Computed values

Task: estimate the DFT-PBEsol result for the (0001) surface of Ag3Cd (P63/mmc) (4.7 Å film).
Answer: mean nearest-neighbour distance 2.880 Å, distance between the top and bottom atomic planes of the slab 2.551 Å and shortest interatomic contact 2.873 Å

Task: estimate the DFT-PBEsol result for the (001) surface of TiB (Pnma) (9.1 Å film).
Answer: mean nearest-neighbour distance 2.014 Å, distance between the top and bottom atomic planes of the slab 7.962 Å and shortest interatomic contact 1.740 Å

Task: estimate the DFT-PBEsol result for GdC₂ (110) (#139) (5.2 Å thick layer) (remark: not the ground state).
Answer: mean nearest-neighbour distance 1.688 Å, distance between the top and bottom atomic planes of the slab 2.667 Å and shortest interatomic contact 1.301 Å

Task: estimate the DFT-PBEsol result for Ag₂Cu₂Al (112̄0) (#160) (8.4 Å thick layer).
Answer: mean nearest-neighbour distance 2.530 Å, distance between the top and bottom atomic planes of the slab 7.315 Å and shortest interatomic contact 2.399 Å

Q: What does DFT (r2SCAN) give for NiTeSe (112̄0) (#156) (7.5 Å thick layer)?
A: The mean nearest-neighbour distance is 2.373 Å, the distance between the top and bottom atomic planes of the slab is 6.003 Å and the shortest interatomic contact is 2.304 Å.

Task: estimate the DFT-PBEsol result for AgCuAl₂ (110) (#99) (5.9 Å thick layer).
Answer: mean nearest-neighbour distance 2.631 Å, distance between the top and bottom atomic planes of the slab 4.342 Å and shortest interatomic contact 2.444 Å

Q: What does PBE+D3(BJ) give for a 2D form of Fe₂AsI (#99) (2-layer-thick film)?
A: The mean nearest-neighbour distance is 2.496 Å.

Q: What does DFT-PBE give for hcp Pd (0001) (#194) (18.5 Å thick layer)?
A: The mean nearest-neighbour distance is 2.768 Å, the distance between the top and bottom atomic planes of the slab is 16.19 Å and the shortest interatomic contact is 2.768 Å.